Calculated properties

Formula; Space group; Case; Functional; Result
Cu; Fm-3m; Ir-H pair (Ir on Cu's site and interstitial H), 108-site supercell, 3.20 Å apart, sharing 3 host neighbours, H beside 6 Cu; r²SCAN; "V_rel(pair) − ΣV_rel(isolated defects) -0.1 Å3; maximum host-atom displacement 0.05 Å; partial charge on iridium from Bader analysis -0.69 e; d_min(Ir-Cu) 2.55 Å; Ir off-site displacement 0.04 Å; partial charge on hydrogen from Bader analysis -0.27 e"
Mo; Im-3m; Al-H pair (Al on Mo's site and interstitial H), 108-site supercell, 3.62 Å apart, sharing 1 host neighbour, H beside 4 Mo; r²SCAN; "V_rel(pair) − ΣV_rel(isolated defects) 0.0 Å3; maximum host-atom displacement 0.09 Å; partial charge on aluminum from Bader analysis 1.05 e; d_min(Al-Mo) 2.75 Å; Al off-site displacement 0.01 Å; partial charge on hydrogen from Bader analysis -0.52 e"